DFT results

Sr3Mg3N4 (P2/m), neutral H interstitial, 30-atom cell, from the pure elements | PBE | formation enthalpy -0.52 eV
lithium copper aluminum oxide LiCuAl10O16 (P2/m) | PBE0 | calculated energy gap between occupied and unoccupied states 3.394 eV